{"compound": "SrLaFeSnO₆", "space_group": "Pc", "system": "Mn substituting for Fe (MnFe), substituted fraction x = 1/4", "method": "r²SCAN+rVV10", "remark": "not the ground state; doubtful: it includes the strain energy of another functional's geometry", "substitutional energy [eV]": -1.0}
{"compound": "La8PtAs3Te4", "space_group": "R-3m", "system": "Br substituting for Te (site 1 of 2), 1 in 8", "method": "r²SCAN+SOC", "remark": "doubtful: it includes the strain energy of another functional's geometry", "substitutional energy [eV]": 0.1}
{"compound": "In₂GaBAs₄", "space_group": "Pmm2", "system": "N substituting for As (NAs) (next to 2 B), substituted fraction x = 1/16", "method": "HSE06 hybrid DFT", "remark": "doubtful: it includes the strain energy of another functional's geometry", "substitutional energy [eV]": 0.6}
{"compound": "Sc3Ni2In4", "space_group": "P-6", "system": "Cd substituting for In (11-fold site), 1 in 12", "method": "rev-vdW-DF2", "remark": "doubtful: it includes the strain energy of another functional's geometry", "substitutional energy [eV]": 0.1}